Calculated properties

1. 5-layer stack of BN in Ab Bc Ca Ac Ba stacking, stacking sequence read from the bottom up, capital letters denote anions: rev-vdW-DF2 with spin-orbit coupling (remark: not checked against measurements) mean electrostatic potential at layer 2's atoms minus layer 1's (from the bottom) 162.8 mV, mean electrostatic potential at layer 3's atoms minus layer 2's (from the bottom) 141.0 mV, mean electrostatic potential at layer 4's atoms minus layer 3's (from the bottom) -1.5 mV, mean electrostatic potential at layer 5's atoms minus layer 4's (from the bottom) -160.8 mV
2. a 5-layer stack of InSe in AbbA BccB AbbA BccB AbbA stacking, sites lettered from the bottom, anions in capitals: HSE06 on r²SCAN+rVV10 geometries (remark: not checked against measurements) mean electrostatic potential at layer 2's atoms minus layer 1's (from the bottom) 13.6 mV, mean electrostatic potential at layer 3's atoms minus layer 2's (from the bottom) 1.4 mV, mean electrostatic potential at layer 4's atoms minus layer 3's (from the bottom) -1.4 mV, mean electrostatic potential at layer 5's atoms minus layer 4's (from the bottom) -13.6 mV
3. van der Waals stack of 5 MoSe2 monolayers arranged as AbA CaC AbA CaC AbA, stacking sequence read from the bottom up, capital letters denote anions: rev-vdW-DF2 (remark: not checked against measurements) mean electrostatic potential at layer 2's atoms minus layer 1's (from the bottom) 61.4 mV, mean electrostatic potential at layer 3's atoms minus layer 2's (from the bottom) -49.9 mV, mean electrostatic potential at layer 4's atoms minus layer 3's (from the bottom) 49.9 mV, mean electrostatic potential at layer 5's atoms minus layer 4's (from the bottom) -61.4 mV
4. AbA-BcB-CbC-stacked 3-layer WSe2, stacking sequence read from the bottom up, capital letters denote anions: r²SCAN+rVV10 (remark: not checked against measurements) mean electrostatic potential at layer 2's atoms minus layer 1's (from the bottom) -39.6 mV, electron transfer upward from layer 1 to layer 2 1.34 ×10¹² cm⁻², mean electrostatic potential at layer 3's atoms minus layer 2's (from the bottom) -7.7 mV, electron transfer upward from layer 2 to layer 3 0.08 ×10¹² cm⁻²
5. 5-layer stack of WS2 in AbA BcB CaC BcB CbC stacking, stacking sequence read from the bottom up, capital letters denote anions: rev-vdW-DF2 with spin-orbit coupling (remark: not checked against measurements) mean electrostatic potential at layer 2's atoms minus layer 1's (from the bottom) -51.7 mV, mean electrostatic potential at layer 3's atoms minus layer 2's (from the bottom) -59.7 mV, mean electrostatic potential at layer 4's atoms minus layer 3's (from the bottom) 58.9 mV, mean electrostatic potential at layer 5's atoms minus layer 4's (from the bottom) -8.4 mV
6. 7-layer MoS2 with AbA BcB CaC AbA BcB CaC AbA stacking, stacking sequence read from the bottom up, capital letters denote anions: HSE06 on r²SCAN+rVV10 geometries (remark: not checked against measurements) mean electrostatic potential at layer 2's atoms minus layer 1's (from the bottom) -43.0 mV, mean electrostatic potential at layer 3's atoms minus layer 2's (from the bottom) -51.4 mV, mean electrostatic potential at layer 4's atoms minus layer 3's (from the bottom) -52.0 mV, mean electrostatic potential at layer 5's atoms minus layer 4's (from the bottom) -52.2 mV, mean electrostatic potential at layer 6's atoms minus layer 5's (from the bottom) -52.1 mV, mean electrostatic potential at layer 7's atoms minus layer 6's (from the bottom) -56.8 mV
7. 4-layer stack of H-MoTe2 in AbA BaB AbA BaB stacking, stacking sequence read from the bottom up, capital letters denote anions: LDA (remark: not checked against measurements) mean electrostatic potential at layer 2's atoms minus layer 1's (from the bottom) 13.1 mV, mean electrostatic potential at layer 3's atoms minus layer 2's (from the bottom) 0.0 mV, mean electrostatic potential at layer 4's atoms minus layer 3's (from the bottom) -13.1 mV
8. stack of α-In2Se3-type Ga2Se3 (fourfold side down), α-In2Se3-type Ga2Se3 (fourfold side up) and α-In2Se3-type Ga2Se3 (fourfold side down) (bottom to top) in AbBcA BaCcB CaAbC stacking, stacking sequence read from the bottom up, capital letters denote anions: rev-vdW-DF2 with spin-orbit coupling (remark: not checked against measurements) mean electrostatic potential at layer 2's atoms minus layer 1's (from the bottom) 55.2 mV, mean electrostatic potential at layer 3's atoms minus layer 2's (from the bottom) -34.2 mV